Relaxed structures from a DFT study of B on Si's site at the Frank partial of vacancy type in Si (Fd-3m)

They can include metastable forms and reference structures, such as a clean host or a free molecule. Learned potentials proposed many of the starting structures, and made any amorphous part.

The defect in the dipole's cell (BSi615, charge +1), relaxed in r2SCAN:
616
Lattice="21.269 -20.057 -2.2998 19.0102 20.057 1.6686 0 0 15.3992" pbc="T T T"
Si 31.859 -7.041 -0.558
Si 34.038 -6.043 -0.59
Si 34.047 -3.648 -0.615
Si 29.582 -3.118 -0.613
Si 36.283 -2.789 -0.624
Si 29.713 -10.58 -0.45
Si 22.997 -13.38 -0.364
Si 23.027 -11.026 -0.368
Si 25.254 -10.15 -0.398
Si 25.287 -7.788 -0.397
Si 20.733 -7.293 -0.358
Si 27.473 -6.777 -0.44
Si 20.728 -4.983 -0.351
Si 27.503 -4.394 -0.423
Si 22.925 -4.204 -0.36
Si 18.601 -1.134 -0.36
Si 18.442 -17.278 -0.341
Si 20.715 -16.524 -0.35
Si 20.743 -14.172 -0.343
Si 16.184 -13.325 -0.305
Si 16.197 -10.963 -0.296
Si 18.479 -10.341 -0.331
Si 18.495 -8.022 -0.337
Si 14.014 -6.888 -0.295
Si 14.033 -4.552 -0.331
Si 16.34 -4.171 -0.343
Si 22.76 -1.921 -0.27
Si 11.751 -9.733 -0.197
Si 11.722 -7.34 -0.165
Si 24.844 -1.045 -0.193
Si 7.357 -6.062 -0.086
Si 7.391 -3.641 -0.045
Si 9.661 -2.891 -0.048
Si 2.824 -0.382 0.04
Si 7.317 0.444 0.126
Si 24.735 1.232 0.113
Si 27.042 1.389 0.065
Si 9.554 -0.347 0.24
Si 30.727 0.367 1.08
Si 32.964 -0.426 1.192
Si 30.728 -3.872 1.317
Si 32.912 -2.861 1.306
Si 13.18 -1.368 1.272
Si 39.707 -0.382 1.302
Si 37.458 0.394 1.278
Si 30.718 -6.304 1.367
Si 15.458 -1.14 1.436
Si 30.62 2.9 1.369
Si 32.888 3.651 1.363
Si 32.92 6.068 1.405
Si 26.369 -13.246 1.534
Si 26.396 -10.867 1.522
Si 28.574 -9.862 1.48
Si 28.61 -7.468 1.475
Si 24.116 -7.132 1.535
Si 26.298 -3.849 1.523
Si 15.444 1.126 1.532
Si 28.534 7.318 1.485
Si 28.51 9.714 1.517
Si 21.865 -17.287 1.573
Si 24.122 -16.486 1.565
Si 17.319 -14.127 1.611
Si 24.143 -14.12 1.558
Si 19.595 -13.424 1.586
Si 19.621 -11.084 1.589
Si 21.874 -10.314 1.562
Si 15.108 -10.098 1.636
Si 21.893 -7.98 1.562
Si 15.107 -7.751 1.624
Si 17.399 -7.235 1.59
Si 17.428 -4.933 1.581
Si 24.116 -4.804 1.554
Si 19.648 -4.2 1.576
Si 12.964 -3.657 1.591
Si 19.641 -1.885 1.571
Si 21.776 -1.07 1.635
Si 17.555 1.948 1.608
Si 26.237 6.868 1.614
Si 21.801 10.342 1.649
Si 24.08 10.969 1.615
Si 24.092 13.333 1.623
Si 12.832 -10.655 1.71
Si 26.065 -1.56 1.713
Si 21.966 1.251 1.696
Si 23.938 3.903 1.681
Si 17.365 4.226 1.682
Si 12.778 4.425 1.738
Si 26.201 4.531 1.65
Si 19.57 4.994 1.675
Si 19.548 7.302 1.679
Si 14.993 7.809 1.714
Si 21.791 8.019 1.657
Si 15.022 10.169 1.714
Si 17.252 11.04 1.686
Si 17.28 13.393 1.68
Si 19.538 14.18 1.661
Si 19.566 16.532 1.666
Si 21.838 17.289 1.658
Si 8.411 -7.009 1.822
Si 10.656 -6.378 1.784
Si 10.66 -3.956 1.834
B 23.853 1.902 1.774
Si 12.802 6.804 1.753
Si 10.565 10.61 1.766
Si 3.978 -3.555 1.908
Si 6.249 -2.805 1.897
Si 3.998 2.804 1.941
Si 10.694 3.153 1.931
Si 6.232 3.668 1.932
Si 6.241 6.065 1.907
Si 8.418 7.069 1.874
Si 6.202 -0.389 2.025
Si 27.683 0.143 2.022
Si 3.963 0.409 1.977
Si 10.573 0.685 2.222
Si 29.713 -0.659 2.954
Si 12.616 -0.112 3.14
Si 34.081 0.403 3.142
Si 34.047 -3.648 3.234
Si 29.587 -3.123 3.237
Si 36.283 -2.789 3.226
Si 36.319 -0.395 3.191
Si 31.858 -7.04 3.292
Si 34.038 -6.043 3.26
Si 34.032 2.817 3.271
Si 36.303 3.566 3.259
Si 29.614 3.955 3.336
Si 31.863 7.011 3.345
Si 29.713 -10.58 3.4
Si 27.473 -6.774 3.412
Si 27.503 -4.391 3.426
Si 16.459 -1.901 3.379
Si 29.617 6.376 3.384
Si 18.442 -17.279 3.508
Si 20.715 -16.524 3.5
Si 20.743 -14.172 3.506
Si 22.997 -13.38 3.486
Si 16.184 -13.325 3.544
Si 23.027 -11.026 3.482
Si 18.479 -10.341 3.518
Si 25.254 -10.149 3.452
Si 18.495 -8.022 3.512
Si 25.287 -7.787 3.453
Si 20.732 -7.293 3.49
Si 20.727 -4.984 3.496
Si 14.035 -4.549 3.517
Si 16.342 -4.17 3.504
Si 22.924 -4.205 3.485
Si 22.762 -1.921 3.548
Si 18.601 -1.134 3.483
Si 18.596 1.167 3.517
Si 24.716 1.236 3.488
Si 14.237 1.588 3.452
Si 22.896 4.897 3.547
Si 25.174 7.757 3.542
Si 25.167 10.104 3.531
Si 27.443 10.656 3.458
Si 16.197 -10.963 3.553
Si 14.017 -6.884 3.554
Si 24.848 -1.046 3.612
Si 20.753 1.926 3.557
Si 27.306 3.669 3.565
Si 13.978 3.872 3.639
Si 20.66 4.232 3.601
Si 16.169 4.822 3.615
Si 16.16 7.148 3.631
Si 22.896 7.209 3.56
Si 18.388 7.991 3.607
Si 18.403 10.324 3.605
Si 13.882 10.89 3.644
Si 20.659 11.087 3.579
Si 13.908 13.266 3.632
Si 20.684 13.429 3.58
Si 16.136 14.136 3.609
Si 22.96 14.136 3.556
Si 16.157 16.5 3.601
Si 18.416 17.296 3.594
Si 11.758 -9.724 3.652
Si 11.726 -7.334 3.684
Si 11.667 7.501 3.69
Si 11.702 9.891 3.685
Si 7.357 -6.063 3.763
Si 7.391 -3.641 3.805
Si 9.661 -2.891 3.801
Si 9.549 3.901 3.849
Si 9.56 6.335 3.798
Si 2.825 -0.382 3.89
Si 0.576 0.392 3.866
Si 27.013 1.39 3.851
Si 7.368 2.882 3.86
Si 7.317 0.444 3.976
Si 9.555 -0.347 4.09
Si 30.732 0.369 4.928
Si 32.967 -0.425 5.043
Si 13.184 -1.367 5.121
Si 37.458 0.393 5.128
Si 30.719 -6.305 5.218
Si 30.729 -3.873 5.169
Si 32.912 -2.861 5.156
Si 39.707 -0.383 5.152
Si 30.62 2.903 5.218
Si 32.889 3.652 5.213
Si 28.574 -9.862 5.33
Si 28.61 -7.469 5.325
Si 15.462 -1.138 5.283
Si 32.92 6.07 5.254
Si 28.553 7.339 5.334
Si 21.865 -17.287 5.423
Si 24.122 -16.486 5.415
Si 24.143 -14.12 5.408
Si 19.596 -13.423 5.436
Si 26.369 -13.246 5.384
Si 19.621 -11.083 5.438
Si 26.396 -10.867 5.372
Si 21.874 -10.311 5.411
Si 21.893 -7.977 5.411
Si 17.394 -7.243 5.44
Si 24.117 -7.127 5.384
Si 17.416 -4.945 5.43
Si 24.115 -4.797 5.401
Si 19.634 -4.224 5.425
Si 26.29 -3.824 5.364
Si 12.966 -3.655 5.44
Si 19.615 -1.917 5.417
Si 15.46 1.128 5.373
Si 17.576 1.948 5.44
Si 28.519 9.729 5.366
Si 17.319 -14.126 5.461
Si 15.107 -10.099 5.486
Si 15.104 -7.754 5.474
Si 26.041 -1.528 5.544
Si 21.756 -1.14 5.474
Si 21.716 1.166 5.527
Si 23.877 1.89 5.541
Si 17.362 4.224 5.53
Si 23.938 4.171 5.508
Si 26.244 4.558 5.494
Si 19.562 4.999 5.522
Si 26.261 6.893 5.463
Si 19.549 7.306 5.526
Si 21.796 8.005 5.492
Si 21.803 10.332 5.493
Si 17.252 11.04 5.535
Si 24.08 10.968 5.463
Si 24.092 13.333 5.472
Si 17.281 13.393 5.53
Si 19.538 14.179 5.51
Si 19.566 16.532 5.516
Si 21.839 17.289 5.508
Si 12.833 -10.653 5.56
Si 10.658 -6.375 5.634
Si 12.778 4.425 5.588
Si 12.803 6.804 5.603
Si 14.993 7.809 5.564
Si 15.023 10.168 5.564
Si 10.565 10.61 5.616
Si 8.412 -7.005 5.672
Si 10.662 -3.954 5.684
Si 6.249 -2.805 5.747
Si 8.418 7.069 5.724
Si 3.978 -3.556 5.758
Si 27.656 0.167 5.842
Si 3.963 0.408 5.827
Si 3.998 2.804 5.791
Si 10.695 3.153 5.781
Si 6.232 3.668 5.782
Si 6.241 6.065 5.756
Si 6.202 -0.389 5.875
Si 10.575 0.685 6.072
Si 29.695 -0.651 6.785
Si 36.32 -0.396 7.041
Si 12.621 -0.109 6.988
Si 34.083 0.404 6.992
Si 31.858 -7.041 7.142
Si 34.038 -6.043 7.109
Si 34.047 -3.648 7.084
Si 29.58 -3.118 7.083
Si 36.283 -2.789 7.076
Si 34.032 2.818 7.12
Si 36.303 3.566 7.108
Si 16.457 -1.901 7.23
Si 29.62 3.967 7.185
Si 29.623 6.386 7.234
Si 31.867 7.014 7.196
Si 20.715 -16.523 7.35
Si 22.997 -13.379 7.335
Si 23.027 -11.025 7.331
Si 29.712 -10.578 7.251
Si 25.253 -10.147 7.301
Si 25.285 -7.785 7.302
Si 20.732 -7.296 7.341
Si 27.469 -6.767 7.257
Si 20.725 -4.988 7.347
Si 27.494 -4.382 7.268
Si 22.923 -4.208 7.337
Si 18.6 -1.135 7.333
Si 14.247 1.589 7.295
Si 27.446 10.661 7.309
Si 18.442 -17.278 7.358
Si 20.742 -14.172 7.356
Si 16.185 -13.325 7.394
Si 16.197 -10.963 7.403
Si 18.479 -10.342 7.369
Si 18.494 -8.023 7.362
Si 14.017 -6.884 7.404
Si 14.033 -4.549 7.368
Si 16.339 -4.171 7.355
Si 22.751 -1.926 7.409
Si 18.559 1.166 7.384
Si 20.705 1.935 7.449
Si 27.314 3.677 7.424
Si 20.651 4.241 7.447
Si 22.875 4.943 7.439
Si 22.889 7.245 7.426
Si 25.177 7.763 7.393
Si 25.17 10.109 7.381
Si 20.662 11.082 7.425
Si 20.686 13.425 7.428
Si 22.96 14.135 7.406
Si 18.417 17.295 7.444
Si 11.759 -9.722 7.503
Si 11.727 -7.333 7.535
Si 24.858 -1.102 7.483
Si 24.834 1.168 7.544
Si 13.979 3.871 7.487
Si 16.168 4.82 7.464
Si 16.162 7.147 7.48
Si 11.668 7.5 7.54
Si 18.389 7.992 7.456
Si 11.702 9.891 7.535
Si 18.404 10.325 7.455
Si 13.883 10.889 7.495
Si 13.908 13.266 7.482
Si 16.137 14.135 7.459
Si 16.157 16.499 7.451
Si 7.358 -6.061 7.614
Si 9.559 6.335 7.649
Si 7.392 -3.64 7.655
Si 9.662 -2.89 7.651
Si 2.824 -0.383 7.74
Si 0.575 0.392 7.716
Si 27.11 1.387 7.735
Si 7.368 2.882 7.71
Si 9.549 3.901 7.699
Si 7.318 0.443 7.826
Si 9.556 -0.347 7.94
Si 30.725 0.366 8.772
Si 32.963 -0.424 8.889
Si 30.725 -3.87 9.015
Si 32.91 -2.86 9.005
Si 13.183 -1.364 8.972
Si 39.706 -0.383 9.002
Si 37.458 0.393 8.978
Si 30.717 -6.302 9.066
Si 15.462 -1.138 9.136
Si 30.619 2.904 9.068
Si 32.889 3.652 9.062
Si 32.921 6.07 9.104
Si 26.369 -13.245 9.233
Si 26.396 -10.865 9.222
Si 28.571 -9.857 9.18
Si 28.606 -7.46 9.174
Si 24.117 -7.129 9.235
Si 26.3 -3.844 9.226
Si 15.445 1.128 9.232
Si 28.555 7.343 9.184
Si 28.52 9.732 9.216
Si 21.865 -17.286 9.272
Si 24.122 -16.485 9.265
Si 17.319 -14.127 9.311
Si 24.143 -14.12 9.258
Si 19.596 -13.424 9.286
Si 19.621 -11.084 9.289
Si 21.874 -10.313 9.261
Si 15.107 -10.1 9.336
Si 21.893 -7.979 9.262
Si 15.103 -7.755 9.324
Si 17.393 -7.244 9.29
Si 17.414 -4.946 9.281
Si 24.116 -4.8 9.254
Si 19.632 -4.226 9.276
Si 12.965 -3.654 9.29
Si 19.608 -1.919 9.27
Si 21.749 -1.146 9.334
Si 17.554 1.949 9.308
Si 26.263 6.899 9.314
Si 21.801 10.345 9.349
Si 24.081 10.971 9.315
Si 24.094 13.334 9.323
Si 12.833 -10.654 9.41
Si 26.061 -1.554 9.415
Si 21.709 1.156 9.389
Si 17.359 4.227 9.382
Si 23.946 4.183 9.37
Si 12.779 4.423 9.438
Si 26.251 4.565 9.352
Si 19.56 5.002 9.375
Si 19.547 7.309 9.378
Si 14.995 7.807 9.414
Si 21.79 8.023 9.357
Si 15.024 10.167 9.414
Si 17.253 11.039 9.386
Si 17.281 13.392 9.38
Si 19.54 14.175 9.36
Si 19.567 16.529 9.366
Si 21.839 17.288 9.358
Si 8.412 -7.005 9.523
Si 10.657 -6.375 9.485
Si 10.661 -3.954 9.534
Si 23.857 1.908 9.485
Si 12.804 6.802 9.453
Si 10.565 10.61 9.466
Si 3.978 -3.556 9.608
Si 6.249 -2.805 9.597
Si 3.998 2.804 9.64
Si 10.695 3.152 9.631
Si 6.232 3.668 9.631
Si 6.241 6.065 9.607
Si 8.417 7.07 9.574
Si 6.202 -0.389 9.725
Si 27.678 0.144 9.722
Si 3.963 0.408 9.676
Si 10.576 0.684 9.923
Si 29.714 -0.661 10.646
Si 12.619 -0.111 10.843
Si 34.076 0.403 10.842
Si 34.045 -3.648 10.933
Si 29.586 -3.123 10.937
Si 36.282 -2.789 10.925
Si 36.316 -0.395 10.891
Si 31.857 -7.039 10.99
Si 34.037 -6.042 10.958
Si 34.032 2.817 10.97
Si 36.302 3.566 10.958
Si 29.62 3.966 11.035
Si 31.867 7.014 11.046
Si 29.712 -10.578 11.098
Si 27.471 -6.769 11.115
Si 27.498 -4.384 11.134
Si 16.456 -1.902 11.082
Si 29.623 6.385 11.084
Si 18.442 -17.278 11.208
Si 20.715 -16.523 11.2
Si 20.743 -14.172 11.206
Si 22.997 -13.379 11.185
Si 16.184 -13.326 11.245
Si 23.027 -11.025 11.182
Si 18.478 -10.343 11.219
Si 25.253 -10.147 11.152
Si 18.494 -8.024 11.212
Si 25.286 -7.785 11.154
Si 20.732 -7.296 11.191
Si 20.725 -4.988 11.198
Si 14.033 -4.55 11.218
Si 16.339 -4.172 11.206
Si 22.923 -4.208 11.188
Si 18.599 -1.136 11.188
Si 18.558 1.166 11.241
Si 14.244 1.588 11.158
Si 25.177 7.763 11.246
Si 25.17 10.109 11.232
Si 27.445 10.661 11.16
Si 16.197 -10.964 11.253
Si 14.016 -6.885 11.254
Si 22.75 -1.926 11.269
Si 24.856 -1.102 11.336
Si 20.704 1.934 11.311
Si 27.315 3.677 11.281
Si 13.978 3.871 11.34
Si 20.652 4.241 11.298
Si 16.168 4.82 11.318
Si 22.876 4.942 11.301
Si 16.162 7.147 11.332
Si 22.889 7.245 11.282
Si 18.389 7.992 11.31
Si 18.404 10.324 11.307
Si 13.883 10.889 11.344
Si 20.662 11.082 11.285
Si 13.908 13.266 11.331
Si 20.686 13.425 11.283
Si 16.137 14.136 11.308
Si 22.96 14.135 11.256
Si 16.157 16.499 11.3
Si 18.416 17.295 11.293
Si 11.757 -9.725 11.353
Si 11.725 -7.335 11.385
Si 11.668 7.5 11.389
Si 11.702 9.891 11.384
Si 7.357 -6.063 11.465
Si 7.391 -3.641 11.505
Si 9.661 -2.891 11.502
Si 24.831 1.166 11.469
Si 9.549 3.901 11.548
Si 9.56 6.335 11.498
Si 2.825 -0.382 11.589
Si 0.575 0.392 11.566
Si 27.11 1.388 11.595
Si 7.368 2.882 11.56
Si 7.317 0.443 11.675
Si 9.555 -0.347 11.79
Si 30.725 0.366 12.63
Si 32.961 -0.426 12.743
Si 13.183 -1.368 12.823
Si 37.457 0.394 12.827
Si 30.718 -6.305 12.918
Si 30.728 -3.873 12.87
Si 32.912 -2.862 12.856
Si 39.706 -0.382 12.851
Si 30.62 2.901 12.917
Si 32.888 3.651 12.912
Si 28.574 -9.863 13.029
Si 28.611 -7.47 13.024
Si 15.461 -1.139 12.988
Si 32.92 6.069 12.955
Si 28.552 7.337 13.035
Si 21.865 -17.286 13.122
Si 24.122 -16.486 13.115
Si 24.143 -14.12 13.107
Si 19.596 -13.423 13.136
Si 26.369 -13.246 13.083
Si 19.622 -11.083 13.139
Si 26.396 -10.867 13.071
Si 21.874 -10.312 13.112
Si 21.893 -7.977 13.112
Si 17.392 -7.245 13.141
Si 24.117 -7.128 13.086
Si 17.415 -4.946 13.131
Si 24.116 -4.797 13.105
Si 19.633 -4.224 13.126
Si 26.293 -3.828 13.086
Si 12.965 -3.657 13.141
Si 19.614 -1.916 13.123
Si 15.458 1.127 13.089
Si 28.518 9.728 13.067
Si 17.319 -14.127 13.161
Si 15.105 -10.102 13.186
Si 15.102 -7.756 13.174
Si 21.755 -1.139 13.194
Si 17.573 1.947 13.175
Si 17.363 4.224 13.233
Si 23.939 4.166 13.234
Si 26.244 4.557 13.208
Si 19.564 4.998 13.23
Si 26.259 6.892 13.166
Si 19.549 7.304 13.23
Si 21.796 8.004 13.223
Si 21.803 10.331 13.206
Si 17.252 11.04 13.236
Si 24.08 10.968 13.166
Si 24.092 13.333 13.173
Si 17.281 13.393 13.23
Si 19.538 14.18 13.21
Si 19.566 16.532 13.216
Si 21.839 17.289 13.208
Si 12.83 -10.658 13.26
Si 10.656 -6.378 13.335
Si 26.038 -1.534 13.284
Si 21.717 1.168 13.252
Si 12.778 4.425 13.288
Si 12.802 6.804 13.303
Si 14.994 7.809 13.264
Si 15.023 10.168 13.264
Si 10.564 10.611 13.314
Si 8.411 -7.009 13.373
Si 10.661 -3.956 13.384
Si 6.249 -2.805 13.447
Si 23.875 1.888 13.427
Si 8.417 7.07 13.422
Si 3.978 -3.555 13.458
Si 3.963 0.409 13.526
Si 3.998 2.804 13.49
Si 10.694 3.152 13.481
Si 6.232 3.668 13.481
Si 6.241 6.065 13.455
Si 6.202 -0.389 13.575
Si 27.651 0.162 13.594
Si 10.573 0.684 13.771
Si 29.695 -0.649 14.502
Si 36.319 -0.395 14.741
Si 12.615 -0.113 14.69
Si 34.08 0.404 14.692
Si 34.032 2.817 14.82
Si 36.302 3.566 14.808
Si 16.458 -1.902 14.932
Si 29.615 3.954 14.884
Si 29.617 6.375 14.935
Si 31.862 7.009 14.896
Si 14.236 1.588 15.002
Si 27.443 10.655 15.01
Si 18.596 1.167 15.106
Si 27.31 3.67 15.139
Si 20.663 4.23 15.145
Si 22.895 7.204 15.147
Si 25.173 7.758 15.096
Si 25.167 10.104 15.082
Si 20.659 11.087 15.13
Si 20.684 13.429 15.13
Si 22.96 14.136 15.106
Si 16.157 16.5 15.15
Si 18.416 17.296 15.143
Si 20.753 1.923 15.206
Si 13.979 3.872 15.189
Si 16.169 4.821 15.167
Si 22.901 4.891 15.198
Si 16.161 7.148 15.181
Si 11.667 7.501 15.239
Si 18.388 7.991 15.159
Si 11.701 9.892 15.234
Si 18.403 10.324 15.156
Si 13.882 10.89 15.193
Si 13.907 13.267 15.181
Si 16.136 14.136 15.158
Si 9.559 6.336 15.347
Si 0.575 0.392 15.415
Si 7.368 2.882 15.409
Si 9.549 3.902 15.398
